Computed values

1. Sr$_{4}$SSe$_{3}$ [No. 47]: r2SCAN+SOC average volume per atom 30 A^3/atom
2. Ti$_{4}$GeC$_{2}$Sb [No. 187]: r2SCAN crystal density 6.033 g/cm³, mean distance to the closest neighbouring atom 2.309 Å, unit cell dimension a 3.163 Å, c-axis length 13.02 Å, average nearest-neighbor distance at the 3-coordinate Ti site 2.143 Å
3. MoSi2-type Zr2Pd [I4/mmm]: PBEsol calculated band gap 0.0 eV
4. RbKCd$_{2}$P$_{2}$ [No. 164]: HSE06 calculated band gap 1.0 eV